Computed values

## Cu₂MgSe₂, (11-20) film, about 8 Å thick (on the ordered crystal's own axes), with S for the outermost Se
HSE06 results
electron affinity χ: 3.4 eV

## tetragonal FeMnSi₂Y (100) in I4̄m2, 3.8 Å film
PBEsol results
electronic DOS in a window of about ±0.2 eV centered on the Fermi energy: 0.957 states/eV per atom
spin polarisation in the vicinity of the Fermi level: -30.60 %
largest local spin magnetic moment μ_spin: 2.975 μB

## hexagonal LaYO₃ (lanthanum yttrium oxide) in P6̄m2
r2SCAN results
cell parameter a: 6.159 Å
unit-cell parameter c: 3.149 Å

## Ti3Al in I4/mmm
r2SCAN-L results
electronic DOS in a window of about ±0.2 eV centered on the Fermi energy: 1.020 states/eV per atom
mean magnitude of the group velocity on the Fermi surface: 2.126 10⁵ m/s

## rhombohedral Cd₃MgS₂Se₂ (112̄0) in R3m, 4.2 Å film
AM05 results
electron affinity χ: 3.3 eV

## AuCu₂Sn₄, (0001) film, about 9 Å thick (on the ordered crystal's own axes)
HSE06 results
remark: doubtful
WF: 4.4 eV

## monoclinic SSe₂TeZn₄ in Pm
PBEsol results
formation energy: -0.6 eV/atom

## tetragonal AgRuScZr (110) in P4mm, 9.0 Å film
vdW-DF3-opt1 results
remark: doubtful: it includes the strain energy of another functional's geometry
surface energy γ: 1.6 J/m²

## Al3As2Sb in Pm, neutral H interstitial, 48-atom cell, from the pure elements
PBEsol results
formation enthalpy: 1.3 eV

## MgCu2SiTe4 in Pmn21
r2SCAN results
electron effective mass m*: 0.39 m_0

## Ti6FeCo3Zn2 in I4mm
PBEsol results
net magnetic moment μ: 0.1 μB per atom

## rhombohedral Cr₂GaN in R3m
PBEsol results
average volume per atom: 11 Å³/atom